[hybrid DFT (HSE06)] Cd5STe4 (Cm), (010) surface, 4.5 Å film: electron affinity χ = 3.19 eV
[WC] KLi₂Sb (100) surface (Pmmn, No. 59), 14.2 Å film: electron affinity χ = 2.79 eV
[hybrid DFT (HSE06)] Li2O (P42/mnm), (001) surface, 13.8 Å film: electron affinity χ = 1.36 eV
[hybrid DFT (HSE06)] MgZn₂S₂Te (100) surface (Imm2, No. 44), 8.0 Å film: electron affinity χ = 3.13 eV
[DFT (PBEsol)] SrN₆ (010) surface (Fddd, No. 70), 8.6 Å film: electron affinity χ = 2.16 eV
[HSE06+D3] TiP₂O₆F₂ (P-3, No. 147), 2D sheet, 2 layers: electron affinity χ = 4.77 eV
[hybrid DFT (HSE06)] AlSiCN (11-20) surface (P3m1, No. 156), 9.3 Å film: electron affinity χ = 2.66 eV
[r2SCAN+rVV10] AgP₂BiSe₆ (R-3, No. 148), 2D sheet, 1 layer (remark: doubtful): electron affinity χ = 4.01 eV
[AM05] BaAgF₅ (010) surface (P-1, No. 2), 13.5 Å film: electron affinity χ = 6.46 eV
[HISS] FeF₂ (iron difluoride) (C2/m, No. 12), (110) surface, 6.5 Å film (remark: not the ground state; doubtful: this k-mesh is coarse for a metal): electron affinity χ = 2.26 eV
[DFT (PBEsol)] double perovskite Sr₂LuBiO₆ (010) surface, 5.9 Å film: electron affinity χ = 3.89 eV
[mBEEF] Hf3Ti2S2Se8 (C2/m), sheet, 2 layers: electron affinity χ = 5.60 eV
[rVV10] Sn3Ge2S5Se5 (Cm), sheet, 1 layer (remark: doubtful): electron affinity χ = 5.67 eV
[AM05] MgZn₂O₃ (11-20) surface (P-3m1, No. 164), 9.0 Å film: electron affinity χ = 3.69 eV
[DFT (r2SCAN)] Sr2Nb2O7 (C2/m), (110) surface, 16.9 Å film: electron affinity χ = 2.08 eV
[DFT (PBEsol)] InGa5Te3Se3, neutral Se-on-Te antisite (site 1 of 3) in a sheet, 36-atom cell: electron affinity χ = 3.66 eV